indium gallium selenide InGa$_2$Se$_4$ [P-42m], +1.2% biaxial strain in the (100) plane by DFT (r2SCAN) => lattice parameter c 6.244 Å, ρ 4.841 g/cc, mean NN distance 2.497 Å, shortest Se–neighbor distance in the first coordination shell 2.460 Å, maximum distance from Se to its first-shell neighbors 2.702 Å
CrRhPtPd [P4mm], +1.5% biaxial strain in the (100) plane by DFT (r2SCAN) => lattice parameter c 7.851 Å, ρ 13.02 g/cc, mean NN distance 2.664 Å, shortest Pd–neighbor distance in the first coordination shell 2.692 Å, maximum distance from Pd to its first-shell neighbors 2.869 Å, lattice strain Δd/d$_0$ of the (100) planes -0.820 %